Calculated properties

According to PBEsol on HSE06 geometries, a Co-for-Hf substitution in monoclinic hafnium dioxide (charge +2, spin 3/2, about C1 symmetry, nucleus: Co with 6 O at 1.84 to 1.97 Å, part of the defect and with the most spin) (remark: not checked against measurements; a lower, rearranged state exists; the ground state is unsure; another electronic state than HSE06's) has a C$_{Q}$(⁵⁹Co) of 82.8 MHz.
According to HSE06 hybrid DFT, interstitial Co in wurtzite GaN (P63mc) (charge +1, spin 1, about C3v symmetry, nucleus: Co with 6 N at 2.13 to 2.41 Å and 6 Ga at 2.26 to 2.56 Å, part of the defect and with the most spin) (remark: not checked against measurements) has a C$_{Q}$(⁵⁹Co) of -11.8 MHz and a quadrupolar asymmetry parameter η$_{Q}$ of 0.00.
At the r2SCAN on HSE06 geometries level, a Co-for-Si substitution in 4H-silicon carbide (4H polytype, charge -2, spin 3/2, on the hexagonal site of Si, about C3v symmetry, nucleus: Co with 4 C at 2.02 to 2.03 Å, part of the defect and with the most spin) (remark: not checked against measurements) shows a C$_{Q}$(⁵⁹Co) of -0.24 MHz.
At the HSE06 hybrid DFT level, a Co-for-Ga substitution in monoclinic gallia (charge +1, spin 1/2, on the Ga site with 6 O at a mean 2.00 Å, about Cs symmetry, nucleus: Co with 6 O at 1.84 to 1.95 Å, part of the defect and with the most spin) (remark: not checked against measurements) shows a C$_{Q}$(⁵⁹Co) of -129 MHz and a quadrupolar asymmetry parameter η$_{Q}$ of 0.44.
At the PBEsol on HSE06 geometries level, Co on a lattice site in silicon (charge -1, spin 1, about Cs symmetry, nucleus: Co with 4 Si at 2.31 to 2.33 Å, part of the defect and with the most spin) (remark: not checked against measurements) shows a C$_{Q}$(⁵⁹Co) of 44.0 MHz.
According to PBEsol on HSE06 geometries, Co on In's site in bixbyite In2O3 (Ia-3) (charge 0, spin 2, on the In site with 6 O at a mean 2.18 Å, about S6 symmetry, nucleus: Co with 6 O at 2.06 to 2.08 Å, part of the defect and with the most spin) (remark: not checked against measurements) has a C$_{Q}$(⁵⁹Co) of -157 MHz.
At the r2SCAN on HSE06 geometries level, a Co-for-Ga substitution in IGZO (P2/m) (Ga and Zn ordered in rows, charge 0, spin 2, about Cs symmetry, nucleus: Co with 5 O at 1.87 to 2.16 Å, part of the defect and with the most spin) (remark: not checked against measurements) shows a C$_{Q}$(⁵⁹Co) of 153 MHz.